DFT results

Q: What does RPBE give for Rh on Fe's site in bcc Fe [Im-3m] (remark: this method missed its lab check)?
A: The isotropic principal value of the elastic dipole (positive if it expands the crystal) is 7.1 eV.

Task: estimate the B2GP-PLYP-D3(BJ)//ωB97X-D3(BJ) result for the gas-phase dissociative electron attachment e⁻ + TaCl3(OiPr)2 → TaCl3(OiPr) + OiPr⁻ (remark: not checked against measurements).
Answer: thermochemical threshold energy at 0 K 2.79 eV

Task: estimate the r2SCAN-D4//ωB97X-D3(BJ) result for the gas-phase dissociative electron attachment e⁻ + CrO2(NMe2)2 → CrO2(NMe2)⁻ + NMe2 (remark: not checked against measurements; the double hybrid and the other functionals disagree).
Answer: thermochemical threshold energy at 0 K 0.96 eV

Task: estimate the r2SCAN+rVV10//rev-vdW-DF2 result for the reaction RhCp(CO)2(g) + 29/4 O2(g) → Rh(s) + 7 CO2(g) + 5/2 H2O(g) (remark: this method missed its lab check, putting depositions too far uphill).
Answer: electronic reaction energy -31.19 eV, reaction free energy with each gas at 1 bar (200 °C) -31.39 eV, reaction free energy with each gas at 1 bar (300 °C) -31.48 eV and reaction free energy with each gas at 1 bar (400 °C) -31.58 eV

Task: estimate the TASK on r2SCAN geometries result for MgZnO2 (space group 26, Pmc2₁) with an Nb concentration of 6.6×10²⁰ cm⁻³ on Mg sites (3.12% of them) (ordered alloy, periodic array of neutral dopants, at the undoped r2SCAN lattice, no spin-orbit coupling) (remark: not checked against measurements).
Answer: dopant scattering potential for electrons (rms matrix element times cell volume, between states 0.56 Å⁻¹ apart and 0.78 eV from the band edge) 96 eV Å³

Task: estimate the B2GP-PLYP-D3(BJ)//ωB97X-D3(BJ) result for the gas-phase dissociative ionization e⁻ + Ta(CH2SiMe3)Cl4 → Ta(CH2SiMe3)Cl3⁺ + Cl + 2 e⁻ (remark: not checked against measurements).
Answer: thermochemical threshold energy at 0 K 10.31 eV

Task: estimate the DFT-HSE06 result for a Ga dangling bond (backed by three N) with Mg in place of the Ga near the interface of HfO2 on GaN(0001) (0.7 Å into the GaN from interface 1, the Ga face, (0001), of GaN against HfO2) (remark: one site in one model; a hybrid's energy for a metal is a doubtful reference; not checked against measurements).
Answer: passivation reaction energy (negative if exothermic) exchanging atoms with hcp Mg and α-Ga (Fermi level at mid-gap of GaN) -0.54 eV

Task: estimate the r2SCAN molecular dynamics result for the recoil ejection of N from the surface of initially bare cubic TaN(100), then modified (added O: 5.2 per nm²) (kick along the outward normal to the N atom, which has 3 N-Ta bonds to the surface and lies 0.81 Å below the highest atom, 0.77 nm² cell at 0 K, one trajectory after a recoil of 10.39 eV).
Answer: magnetic moment within the N's atomic spheres (at 57.82 fs) 1.82 μB and magnetic moment within the N's atomic spheres (at 73.14 fs) 1.89 μB

Task: estimate the DFT-HSE06 result for a nearest-neighbor C_P–P_In pair in cubic InP [F-43m] (charge 0, spin 1/2, about Cs symmetry, nucleus: P with 1 P at 2.37 Å and 3 In at 2.60 to 2.67 Å, 3.8 Å from the atom with the most spin, mean of 2 alike) (remark: the isotropic part lacks core polarization).
Answer: principal ³¹P hyperfine value (smallest in size) 160 MHz, principal ³¹P hyperfine value (middle in size) 160 MHz and principal ³¹P hyperfine value (largest in size) 223 MHz

Q: What does TASK on r2SCAN geometries give for S_P-doped InAlP2 (P-4m2) at 6.25% site fraction, 1.4×10²¹ S/cm³ (ordered alloy, periodic array of neutral dopants, at the undoped r2SCAN lattice, no spin-orbit coupling) (remark: the same calculation in HSE06 missed its lab check)?
A: The optical effective mass (undoped host with as many electrons in rigid bands) is 0.455 m_e and the unscreened plasma energy (undoped host with as many electrons in rigid bands) is 2.03 eV.

Task: estimate the PBEsol on r2SCAN+rVV10 geometries result for an orthorhombic (Pca2_1) Hf0.5Zr0.5O2(001) ferroelectric capacitor with Ta-terminated TaN(111) electrodes at zero bias (8 cation planes thick, ordered alloy, rock-salt TaN strained to fit the film, abrupt single-domain model, polarization counted from cubic fluorite, with 1/2 O removed and 1/2 F added for each outermost cation at its top interface, polarized toward the top interface) (remark: not checked against measurements; an electrode reconstructed; an electrode reconstructed in the reference capacitor; includes any change in the interface's reconstruction).
Answer: energy change from the stoichiometric interface (relative to O2 and F2 at 0 K, uncorrected) 0.32 eV per O replaced

Task: estimate the HSE06-D3(BJ) result for the band of the Hf-Cl stretch of Cl bonded to Hf (2 modes per cell) at the reacting site after the step O-HfCl3* + H2Se → O-HfCl2(SeH)* + HCl (earlier: HfCl4 binds at O-H and loses Cl as HCl) on α-cristobalite SiO2(101) surface with 4.9 single silanol groups per nm² (1.6 nm² cell) (remark: such values missed their lab check in r2SCAN+rVV10; the product may have lower forms; less sure, as it couples to atoms that were held).
Answer: harmonic wavenumber (intensity-weighted mean) 359 cm-1